Computed values

MnP-type WP, +1.8% shear deformation between [001] and [100] by vdW-DF-cx → average DOS within approximately ±0.2 eV of the Fermi level 0.399 states/eV per atom
AlNi2PtSc4 in R-3m, (0001) biaxial strain, ε = -1% by hybrid DFT (HSE06) → average DOS within approximately ±0.2 eV of the Fermi level 0.497 states/eV per atom, energy relative to the unstrained structure 2.163 meV atom⁻¹, direction-averaged in-plane stress σ_ip (positive for tension) -1.986 GPa
Cu3Co2 in R-3m by PBEsol+SOC → average DOS within approximately ±0.2 eV of the Fermi level 0.567 states/eV per atom, highest spin magnetic moment among all atomic sites 1.594 Bohr magnetons, largest magnitude of the atomic orbital moment μ_L 0.077 Bohr magnetons
Fe5Si in P-3m1, (0001) biaxial strain, ε = +1% by r²SCAN+rVV10 → average DOS within approximately ±0.2 eV of the Fermi level 0.631 states/eV per atom, near-E_F spin polarization -45.34 %, highest spin magnetic moment among all atomic sites 2.682 Bohr magnetons
SnCu8Ge in P422, uniaxial strain ∥ [110]: -0.5% by DFT (r2SCAN) → average DOS within approximately ±0.2 eV of the Fermi level 0.239 states/eV per atom, energy relative to the unstrained structure 0.141 meV atom⁻¹, uniaxial stress (tension positive) -0.531 GPa
NiCoZr2 in Amm2, uniaxial strain ∥ [001]: -3% by DFT (r2SCAN) → average DOS within approximately ±0.2 eV of the Fermi level 0.803 states/eV per atom, average electron speed at the Fermi level 3.163 10⁵ m/s, energy relative to the unstrained structure 3.080 meV atom⁻¹, uniaxial stress (tension positive) -1.899 GPa
rhombohedral CoLaO3 by DFT (LDA) → average DOS within approximately ±0.2 eV of the Fermi level 0.649 states/eV per atom
ZnTe in P63/mmc by DFT (r2SCAN) → average DOS within approximately ±0.2 eV of the Fermi level 0.267 states/eV per atom, average electron speed at the Fermi level 4.965 10⁵ m/s
CTe2 in Cmce, at 6 gigapascals by vdW-DF-C09 → average DOS within approximately ±0.2 eV of the Fermi level 0.273 states/eV per atom
Ga3Rh4Zr in R-3m, (0001) biaxial strain, ε = -1% by DFT-PBEsol → average DOS within approximately ±0.2 eV of the Fermi level 0.544 states/eV per atom, energy relative to the unstrained structure 2.945 meV atom⁻¹, direction-averaged in-plane stress σ_ip (positive for tension) -3.084 GPa
PtSn4 in Ccce by MS-B86bl → average DOS within approximately ±0.2 eV of the Fermi level 0.300 states/eV per atom
Al2LiB6 in P6/mmm by DFT-PBEsol → average DOS within approximately ±0.2 eV of the Fermi level 0.167 states/eV per atom
L10 IrNb by DFT (r2SCAN) → average DOS within approximately ±0.2 eV of the Fermi level 0.777 states/eV per atom, average electron speed at the Fermi level 6.415 10⁵ m/s
Al3Cu3Ir in R3m by hybrid DFT (HSE06) → average DOS within approximately ±0.2 eV of the Fermi level 0.344 states/eV per atom
InCu4Ca in F-43m, +3% biaxial strain in (110), no Poisson relaxation by DFT-PBEsol → average DOS within approximately ±0.2 eV of the Fermi level 0.468 states/eV per atom, energy relative to the unstrained structure 16.91 meV atom⁻¹, direction-averaged in-plane stress σ_ip (positive for tension) 5.775 GPa
Hf4C3O in R-3m, on the lattice of Ti4C3O by BEEF-vdW → average DOS within approximately ±0.2 eV of the Fermi level 0.238 states/eV per atom
SnSrS3 in Pm-3m, at 12 gigapascals by DFT (LDA) → average DOS within approximately ±0.2 eV of the Fermi level 0.316 states/eV per atom, G_Hill 43.90 GPa, VRH Young's modulus 117.5 GPa, elastic stiffness coefficient c11 241.7 GPa, elastic stiffness coefficient c12 60.66 GPa, elastic stiffness coefficient c44 25.79 GPa
Zn2Mo2C in P63/mmc by BEEF-vdW → average DOS within approximately ±0.2 eV of the Fermi level 0.792 states/eV per atom
Sn2Ni3Cu2 in C2/m, (001) biaxial strain, ε = -1.5% by DFT-PBEsol → average DOS within approximately ±0.2 eV of the Fermi level 0.573 states/eV per atom, energy relative to the unstrained structure 3.436 meV atom⁻¹, direction-averaged in-plane stress σ_ip (positive for tension) -2.289 GPa
Sn2Pt5 in P4/mmm, uniaxial strain ∥ [110]: +2% by SCAN → average DOS within approximately ±0.2 eV of the Fermi level 0.193 states/eV per atom
PbS in Pm-3m, at 3 GPa by PBEsol+D3 → average DOS within approximately ±0.2 eV of the Fermi level 0.395 states/eV per atom, average electron speed at the Fermi level 5.827 10⁵ m/s
NiMoTi2 in P4/mmm, lattice fixed to that of Ti2MoPd by DFT (r2SCAN) → average DOS within approximately ±0.2 eV of the Fermi level 0.908 states/eV per atom, average electron speed at the Fermi level 3.100 10⁵ m/s, G_Hill 38.60 GPa, VRH Young's modulus 105.1 GPa, elastic stiffness coefficient c13 71.62 GPa, elastic stiffness coefficient c33 217.1 GPa
L10 RhTi, uniaxial strain ∥ [001]: +3% by DFT (LDA) (remark: doubtful: the average over energy may be far from the value at the Fermi level itself, and can even change the other way) → average DOS within approximately ±0.2 eV of the Fermi level 1.196 states/eV per atom
Ga5IrNb in P4/mmm, at 15 gigapascals by DFT-PBEsol → average DOS within approximately ±0.2 eV of the Fermi level 0.434 states/eV per atom
MgEuSb in I4/mmm by DFT (r2SCAN) → average DOS within approximately ±0.2 eV of the Fermi level 1.360 states/eV per atom, near-E_F spin polarization 90.18 %, highest spin magnetic moment among all atomic sites 6.533 Bohr magnetons
FeCu7 in Fm-3m by DFT-PBEsol (remark: not the ground state) → average DOS within approximately ±0.2 eV of the Fermi level 0.890 states/eV per atom, near-E_F spin polarization -70.18 %, G_Hill 59.79 GPa, VRH Young's modulus 160.2 GPa, elastic stiffness coefficient c11 209.0 GPa, elastic stiffness coefficient c12 144.8 GPa
ScTaNi4Ga2 in P-6m2 by HISS → average DOS within approximately ±0.2 eV of the Fermi level 0.446 states/eV per atom
MoRu2TiN4 in P-3m1 by LAK → average DOS within approximately ±0.2 eV of the Fermi level 0.862 states/eV per atom
AgPt4Ca2Sb3 in P-4m2 by MS1 (remark: doubtful) → average DOS within approximately ±0.2 eV of the Fermi level 0.400 states/eV per atom
Ni2Pd4Ti2B in I4/mmm by DFT-PBEsol → average DOS within approximately ±0.2 eV of the Fermi level 1.471 states/eV per atom, near-E_F spin polarization 40.67 %, highest spin magnetic moment among all atomic sites 0.665 Bohr magnetons
La3Zn2Hg4 in C2/m by vdW-DF2 → average DOS within approximately ±0.2 eV of the Fermi level 0.780 states/eV per atom
Mn3Cr in Pm-3m by MS-PBEl → average DOS within approximately ±0.2 eV of the Fermi level 1.097 states/eV per atom, average electron speed at the Fermi level 4.217 10⁵ m/s